Simulation summary

Calculations on LiCd2AlSe4 (space group I-4) (at 4 GPa) with HSE06 yield a calculated band gap of 2.91 eV.